Simulation summary

| Formula | Space group | Case | Functional | Remark | Hole mass (harmonic mean over directions) [m_e] |
|---|---|---|---|---|---|
| Mg2GeO4 | I4/mmm | at 16 GPa | GGA-PBEsol | - | 1.196 |
| InAl3P4 | P-4m2 | - | r²SCAN | - | 0.342 |
| Al2YLaO6 | R32 | - | GGA-PBEsol | - | 0.992 |
| C4H4Cl2 | P-1 | - | DFT-LDA | - | 3.403 |
| GaScBr6 | Fm-3m | - | MS2 | doubtful | 1.100 |
| Cd2SrK2Te4 | C2/m | - | mBEEF | doubtful | 0.763 |
| C10H12P2O4 | P-1 | - | TASK | - | 2.223 |
| KNaSr2Cl6 | R3 | - | r²SCAN | doubtful | 1.758 |